At the DFT-r2SCAN level, a two-dimensional crystal of Cr$_{2}$I$_{3}$Br$_{3}$ (remark: doubtful) shows an electron effective mass of 6.52 mₑ.
According to SevenNet-0 (machine-learned potential), a neutral Mg$_\text{Al}$ center in MgGaAlO$_{4}$ [R3m, No. 160] (vs. pure elements, 28 atoms/cell) has a formation enthalpy of 1.69 eV.